First-principles data

crystal	case	functional	remark	harmonic normal-mode frequency [cm-1]
α-cristobalite SiO2(101) with 4.9 single silanols per nm²	loss peak (mostly the O-H stretch of OH bonded to Hf) in the infrared difference spectrum (after less before, reacting groups only, field normal to the surface, 20 cm-1 line width) of the step O-HfCl2(OH)* + H2O → O-HfCl(OH)2* + HCl (earlier: HfCl4 binds at O-H and loses Cl as HCl, then H2O replaces the grafted group's Cl with OH, releasing HCl), 1.6 nm² cell	r2SCAN+rVV10	such values missed their lab check in r2SCAN+rVV10; the product may have lower forms	3799